Calculated properties

NaCrF6 (R-3), species: CrF5
functional: r2SCAN+U
energy to give off solid CrF5: 0.68 eV per formula unit of CrF₅
first-step weight loss due to CrF$_{5}$ release: 77.8 %